Computed values

With PBEsol + non-self-consistent spin-orbit coupling on rescaled r²SCAN geometries, we obtain for a free-standing 0.84 nm thick (10-10) film of MoP in P-6m2 (6 atomic layers, unlike faces with the top one P-terminated, with 9.7 O atoms/nm² adsorbed in an ordered layer on the top face, 300 K, current along [0001]) (remark: not checked against measurements) a ballistic conductance per width (Fermi level shifted by -0.2 eV) of 8.37 G₀/nm, a ballistic conductance per width (Fermi level shifted by -0.1 eV) of 6.37 G₀/nm, a ballistic conductance per width (Fermi level shifted by +0.1 eV) of 4.23 G₀/nm and a ballistic conductance per width (Fermi level shifted by +0.2 eV) of 4.18 G₀/nm.
Calculations on the reaction Ge-O-H* + SiCl4 → Ge-O-SiCl3* + HCl (next cycle's ligand exchange; following O-H* + GeCl4 → O-GeCl3* + HCl and then O-GeCl3* + H2O → O-GeCl2(OH)* + HCl and then O-GeCl2(OH)* + H2O → O-GeCl(OH)2* + HCl and then O-GeCl(OH)2* + H2O → O-Ge(OH)3* + HCl; the grafted Ge is bonded to one O of the surface) on α-cristobalite SiO2(101) slab with 4.9 single Si–OH groups per square nanometer of surface (A_cell = 1.63 nm²) with transition-state theory on rev-vdW-DF2//r²SCAN+rVV10 (remark: r2SCAN+rVV10 missed its lab check on barriers; a lower path may exist) yield a log10 of the rate of crossing the barrier in s⁻¹ (from the gas at 1 Torr, per free site, 100 °C) of -4.2, a log10 of the rate of crossing the barrier in s⁻¹ (from the gas at 1 Torr, per free site, 200 °C) of -3.1, a log10 of the rate of crossing the barrier in s⁻¹ (from the gas at 1 Torr, per free site, 300 °C) of -2.3, a log10 of the rate of crossing the barrier in s⁻¹ (from the gas at 1 Torr, per free site, 400 °C) of -1.7, a log10 of the rate constant of crossing the barrier in s⁻¹ (from the adsorbed state, 100 °C) of 1.8 and a log10 of the rate constant of crossing the barrier in s⁻¹ (from the adsorbed state, 200 °C) of 3.9.